When wurtzite ZnS in P63mc is calculated with rSCAN, the calculated VBM–CBM gap is 2.78 eV. In experiments on ZnS (P63mc), the band gap is 3.91 eV (2H, 2 K, gap at Gamma).